Calculations on TiO(C₂H₄NO₂)₂(OH)⁻ (aq) (distorted octahedral, singlet, ligand bound by 2 amine N and 2 carboxyl O; ligand, in any protonation state: glycinate) with B3LYP-D4/C-PCM with no outer waters yield a shortest bond length from Ti to the ligand's carboxyl O of 2.031 Å, a longest bond length from Ti to the ligand's carboxyl O of 2.106 Å, a shortest bond length from Ti to the ligand's amine N of 2.218 Å, a longest bond length from Ti to the ligand's amine N of 2.431 Å, a bond length from Ti to oxo of 1.672 Å and a bond length from Ti to hydroxide of 1.899 Å.